First-principles data

[DFT-HSE06] YAlTeO6 in P-31c: calculated least direct gap = 5.83 eV
[DFT-HSE06] ZnGa2SnN4 in I-42m: calculated least direct gap = 1.90 eV, calculated band gap with spin-orbit coupling = 1.90 eV
[DFT-HSE06] cubic BeGeLi2 in F-43m, No. 216: calculated least direct gap = 1.68 eV
[DFT-PBEsol] rhombohedral Ru4Sn6Te6Th in R-3, No. 148: calculated least direct gap = 0.65 eV